Calculated properties

| compound | symmetry | system | theory | remark | result |
|---|---|---|---|---|---|
| the reaction OBO* → BO* + O* on Mo(110) | - | - | harmonic transition-state theory on r²SCAN+rVV10//rev-vdW-DF2 | the same calculation in rev-vdW-DF2 missed its lab check on barriers | log10 k_fwd (s⁻¹) at 200 °C 7.2; log10 k_fwd (s⁻¹) at 300 °C 8.2; log10 k_fwd (s⁻¹) at 400 °C 8.9; log10 of the site-normalized backward rate constant in s⁻¹ at unit coverages, 300 °C 2.6 |
| gas-phase ion-pair formation e⁻ + Ti(NMe2)4 → Ti(NMe2)3⁺ + NMe2⁻ + e⁻ | - | - | B2GP-PLYP-D3(BJ)//ωB97X-D3(BJ) | not checked against measurements | thermodynamic energy threshold E_thr at 0 K 8.47 eV |
| Cl substituting for Ru at the coincidence interface of RuAl(110) with Ti-terminated TiN(111) | - | one solute atom per 1.64 nm², matched at 13:21 surface cells, rotated by 11.3°, TiN strained by 1.7% and -1.2% | r2SCAN | not checked against measurements; an idealized interface, with no sites tried inside the TiN; the conductor would break within itself first | free-surface segregation energy from a substitutional site in bulk RuAl (negative if bound), solute on the RuAl fracture surface -4.69 eV |
| Co(0001) (clean surface) | - | Si atom (in C3H9Si; bonded to 3 C, and to 3 Co of the surface) of reacted SiHMe3 (split into C3H9Si (on Co) and H (on Co)), adsorbate coverage of 1.19 per nm² | r²SCAN+rVV10 | other products may be lower | shortest Si–C bond length 1.89 angstrom; longest Si–C bond length 1.90 angstrom; d_min(Si_ads–Co_surf) 2.51 angstrom; longest Si–Co bond length to the surface 2.73 angstrom; height relative to the topmost heavy atom of the surface before adsorption 2.3 angstrom |
| gas-phase ion-pair formation e⁻ + Ru(CO)4(CNMe) → Ru(CO)3(CNMe)⁻ + CO⁺ + e⁻ | - | CNMe: methyl isocyanide | ωB97M-V//ωB97X-D3(BJ) | not checked against measurements; far from the other functionals | thermodynamic energy threshold E_thr at 0 K 14.41 eV |
| Si(001)-(2×1):H surface (termination intact outside the sites involved) | - | band of the antisymmetric B-Cl stretch of Cl bonded to B (one mode per cell) at the reacting site after the step BCl3(g) → BCl2* + Cl* (at the two atoms of one dimer (bare Si and bare Si)), cell area 2.4 nm² | PBEsol | the product may have lower forms | mean bond distance of the stretching bonds 1.745 angstrom |
| YAl₃N₄ | Cm | Ni substitutional on Al (Ni(Al)), atomically ordered alloy, substitution at the 2a Wyckoff site, 4 neighbouring N atoms, average site–N distance 1.96 Å | r²SCAN with HSE06 band edges | a further charge may be stable; this method missed its lab check | most positive stable charge state 3 e; lowest stable charge state -2 e |
| amorphous In-Ga-Zn oxide (In:Ga:Zn = 4:2:3) | - | Ga atom (bonded to 4 O; 3.97 Å from the defect) at interstitial H (charge -1; as H on metal; nearest metals Zn at 1.8 Å, In at 1.9 Å, Zn at 3.0 Å, Zn at 3.1 Å and In at 3.2 Å) | r2SCAN | such values missed their lab check; a learned potential made the glass; usually not the lowest form at this charge | C_Q(⁷¹Ga) 13.7 MHz; quadrupole asymmetry parameter η 0.45 |
| underdense amorphous InGaZnO₄ of density 4.75 g/cm³ | - | O atom (bonded to 1 In, 1 Ga and 1 Zn; 3.74 Å from the defect) at an O vacancy (charge +2; the missing O was bonded to 1 In, 1 Ga and 1 Zn; nearest metals Zn at 1.7 Å, In at 2.3 Å, Ga at 2.3 Å, Ga at 3.3 Å and Zn at 3.5 Å) | LAK on r²SCAN geometries | such values missed their lab check; a learned potential made the glass | C_Q(¹⁷O) 4.28 MHz |
| non-crystalline In-Ga oxide of metal composition In:Ga = 3:1 | - | In atom (bonded to 5 O at 2.06 to 2.21 Å), no defects, quench #1 | LAK on r²SCAN geometries | such values missed their lab check, which had only other elements; a learned potential made the glass | ¹¹⁵In C_Q -222 MHz |
| single Ir adatom at a B-type step on Ir(111) with 50% Sn in the edge row, at every other site | - | - | transition-state theory on r²SCAN+rVV10 | this method missed its lab check on barriers; the search for paths was incomplete; the adatom is metastable, as it's lower once it enters or rearranges the surface; a saddle lies slightly off the traced path; the added element's arrangement is assumed | edge-diffusion jump rate per path along the base of the step at 25 °C 0.00039 s⁻¹; edge-diffusion jump rate per path along the base of the step at 100 °C 0.57 s⁻¹; edge-diffusion jump rate per path along the base of the step at 250 °C 2300 s⁻¹; edge-diffusion jump rate per path along the base of the step at 400 °C 230000 s⁻¹ |
| amorphous SiO2 with one OH group to six Si (modelled as Si36O75H6) | - | reaction Si-O + HF → Si-F + H-O of one molecule with one Si-O bond, at one 1.61 Å bond picked for a low transition state, with the attacked Si bonded to 4 O, and the leaving O to 2 Si at an angle of 130° to the bond | r²SCAN on r²SCAN+rVV10 geometries | the same calculation in r2SCAN+rVV10 missed its lab check on reaction energies; the glass is a bond-switching model; the attacked bond doesn't fully break | reaction energy relative to the gas-phase molecule and the pristine glass (negative = exothermic) 0.30 eV |
| bare W(110) slab | - | inhibitor layer of bis(dimethylamino)dimethylsilane (bound by SiMe2(NMe2)2 → SiC4H12N* + C2H6N*), 0.7 molecules per nm² in a 1.48 nm² surface cell | r²SCAN+rVV10 | - | work function (WF) 3.68 eV |
| HfO₂, tetragonal, S.G. P42/nmc, cation sites 12.5% Gd and 12.5% Ta | - | 0 GPa, Hf₂₄Gd₄Ta₄O₆₄ quasirandom supercell, single configuration | LDA | not checked against measurements; the tetragonal cell is distorted, and is tetragonal only on average | mean optical dielectric constant 5.25 |
| gaseous IrMeCl | - | name: chloro(methyl)iridium | ωB97M-V//ωB97X-D3(BJ) | a ground state's spin is unsure | quartet–doublet electronic energy gap (E_Q − E_D) 0.10 eV |
| gas-phase dissociative electron attachment e⁻ + GaMe2(OEt) → GaMe2 + OEt⁻ | - | - | PBE0-D3(BJ)//ωB97X-D3(BJ) | not checked against measurements | thermodynamic energy threshold E_thr at 0 K 2.38 eV |
| LaOs₂B₂ | Fddd | r²SCAN geometry, a < b < c setting | r²SCAN + SOC + Boltzmann transport with a constant mean free path | not checked against measurements | three-axis-averaged transverse orbital Δρ/ρ(0) at Bℓ = 100 T nm (ℓ the mean free path) 1.2 %; three-axis-averaged transverse orbital Δρ/ρ(0) at Bℓ = 1000 T nm (ℓ the mean free path) 39 %; longitudinal orbital magnetoresistance Δρ/ρ at Bℓ = 100 T nm, averaged over three axes 0.29 %; longitudinal orbital magnetoresistance Δρ/ρ at Bℓ = 1000 T nm, averaged over three axes 7.4 % |
| gaseous CoH2Cl | - | name: chlorodihydridocobalt | binary-encounter-Bethe (BEB) theory on Hartree-Fock orbitals with an ωB97M-V threshold | not checked against measurements; its ionization threshold is unsure; Hartree-Fock's electronic state may differ from DFT's; a ground state's spin is unsure; a species has a lower, rearranged form | k_iz (Maxwellian, T_e = 2 eV) 3.3e-16 m³/s; k_iz (Maxwellian, T_e = 3 eV) 2.4e-15 m³/s; k_iz (Maxwellian, T_e = 5 eV) 1.4e-14 m³/s; k_iz (Maxwellian, T_e = 10 eV) 6.3e-14 m³/s |
| gas-phase reaction GeCl3(OEt) → GeHCl3 + MeCHO | - | - | ωB97M-V//PBE0-D3(BJ) | not checked against measurements | ΔH_rxn at 298 K 98.3 kJ mol⁻¹; free energy change ΔG for the reaction at 298 K, 1 bar 48 kJ mol⁻¹; free energy change ΔG for the reaction at 500 K, 1 bar 12 kJ mol⁻¹; free energy change ΔG for the reaction at 700 K, 1 bar -24 kJ mol⁻¹ |
| 3C-GaP | - | Ga-site vacancy (V(Ga)), charge 0, spin 3/2, about Td symmetry, nucleus: Ga with 4 P at 2.36 Å, 4.58 Å from the atom with the most spin, mean of 12 alike | HSE06 | - | N↑ − N↓ in the atom's Voronoi cell -0.001 electrons; atomic s spin population ρ_s (PAW sphere) -0.001 electrons; p-orbital spin population in the atom's PAW sphere -0.002 electrons; atomic d spin population ρ_d (PAW sphere) 0.001 electrons |
| reactant complex of the gas-phase oxidative addition Rh(C2H4)(acac) + Si2H6 → Rh(C2H4)(SiH3)2(acac) | - | singlet; acac: acetylacetonate | ωB97X-D3(BJ) | - | d(Si–Si) of the breaking bond 2.33 angstrom; Mayer bond order of the Si-Si bond cleaved in the reaction 0.92; Rh–Si distance for the shorter bond formed in the reaction 2.30 angstrom; Rh–Si bond order (Mayer) for the shorter of the bonds formed in the reaction 0.76; rhodium–silicon distance of the longer bond formed during the reaction 3.28 angstrom; Mayer bond order of the longer Rh-Si bond formed in the reaction 0.08 |
| NEt3 adsorbed on bare θ-TaN(0001), ending in Ta | - | coverage 1.12 per nm², intact | r²SCAN+rVV10 | the surface is metastable, as it has a lower form | shortest bond from adsorbate N to surface Ta 2.43 angstrom; shortest bond from adsorbate H to surface Ta 2.17 angstrom; maximum change in C–H bond length upon adsorption 0.068 angstrom; maximum change in C–N bond length upon adsorption 0.036 angstrom |
| tungstenite (WS₂) | P6₃/mmc | B substitutional on S (B(S)) | r²SCAN+rVV10 | - | Bader charge of the B atom in charge state 0 -0.41 e; Bader charge of the B atom in charge state -1 -0.44 e |
| gaseous IrF4⁺ | - | cation of: iridium tetrafluoride | ωB97M-V//ωB97X-D3(BJ) | a ground state's spin is unsure | ground-state multiplicity 3 |
| monoclinic (P21/c) Hf0.5Zr0.5O2 with Lu on 18.8% of the cation sites and compensating vacancies on 4.69% of the O sites | - | stress-free, one quasi-random Hf13Zr13Lu6O61 cell | HSE06 on r²SCAN+rVV10 geometries | not checked against measurements; the polar phase is strongly distorted; the monoclinic phase is strongly distorted | energy relative to the polar orthorhombic Pca2_1 phase -41.8 meV per formula unit |
| KGa | Pnma | r2SCAN-relaxed structure, b < c < a | LAK + Boltzmann transport with a constant mean free path | not checked against measurements | three-axis-averaged transverse orbital Δρ/ρ(0) at Bℓ = 100 T nm (ℓ the mean free path) 7.7 %; three-axis-averaged transverse orbital Δρ/ρ(0) at Bℓ = 1000 T nm (ℓ the mean free path) 120 %; longitudinal orbital magnetoresistance Δρ/ρ at Bℓ = 100 T nm, averaged over three axes 4.2 %; longitudinal orbital magnetoresistance Δρ/ρ at Bℓ = 1000 T nm, averaged over three axes 42 % |
| substitutional F at the O site in a-InGaZnO with In:Ga:Zn = 2:3:1 | - | mean across sites, E_F at CBM, reservoirs ½F₂ and ½O₂ | HSE06 (relaxed in HSE06) | a learned potential made the glass; not checked against measurements; some of its traps are shallow in r2SCAN, and may ionise in a larger cell | formation energy of the defect in the -1 charge state 0.61 eV |
| B2 RuSi | - | - | PBEsol | not checked against measurements | electron-phonon coupling parameter 0.136; electron–phonon transport coupling parameter 0.135; logarithmically averaged phonon energy ħω_log 19.8 meV |
| bixbyite In₂O₃ | Ia-3 | S substitutional on O (S(O)), charge +3, spin 1/2, about C1 symmetry, nucleus: In with 5 O at 2.07 to 2.20 Å and 1 S at 2.61 Å, 2.61 Å from the atom with the most spin | DD-PBE0 on HSE06 geometries | this charge is never the stable one; the isotropic part lacks core polarization | A_iso(¹¹⁵In) -71.4 MHz; ¹¹⁵In anisotropic HF coupling A_aniso (A∥ = A_iso + 2A_aniso) -1.49 MHz |
| TiF4 adsorbed on bare α-Al2O3(0001) | - | coverage 0.73 per nm², intact | r²SCAN+rVV10 | not checked against measurements; partly dissociated, with a bond stretched by over 18% | electronic adsorption energy ΔE_ads, exothermic negative -4.55 eV |
| Si₀.₅Ge₀.₅(100)-(2×1):Cl (one Cl per dimer atom) | - | etch step (*Ge)2(*GeCl)SiCl + HCl(g) → (*Ge)2SiCl2 + *GeHCl (HCl breaking the Si-Ge dimer bond), at the Si atom initially bonded to one Cl (2.04 Å) and three Ge (2.38, 2.39, 2.46 Å), 2.46 Å bond cleaved, 1.22 nm² surface cell | HSE06-D3(BJ)//r²SCAN+rVV10 with a ωB97M-V cluster correction | not checked against measurements; one random arrangement of the alloy | adsorption energy ΔE_ads of the unreacted species (more negative = more strongly bound) -0.16 eV; ΔE_rxn from isolated reactants to product -0.17 eV |
| polar orthorhombic (Pca21) HfO₂ with Ca on 3.12% of the cation sites and compensating vacancies on 1.56% of the O sites | - | (111) film, 0% biaxial strain, one Hf₃₁CaO₆₃ SQS, lowest-barrier unconstrained switching path found, 32 f.u. | LDA | not checked against measurements | energy barrier for polarization reversal 53.7 meV per formula unit |